Simulation summary

Task: estimate the DFT-r2SCAN result for Sr4CdSi7 (P3m1).
Answer: net magnetic moment μ 0.0 Bohr magnetons per atom

Task: estimate the DFT-r2SCAN result for Ca2Al2O5 (dicalcium aluminate) (Ima2).
Answer: volume 11 Å³ per atom

Q: What does r²SCAN+rVV10 give for the Ge3SiS8(001) surface (P-4m2)?
A: The γ_surf is 0.1 J/m2.

Q: What does Boltzmann transport in two models of scattering (r²SCAN's bands fitted to HSE06's, with spin-orbit coupling) give for Pb7Bi4Te11Se2 (P-1) (temperature: 600, bands: hse06, doping: 19)?
A: The two-signed Seebeck coefficient at 600 K is -145 μV K⁻¹.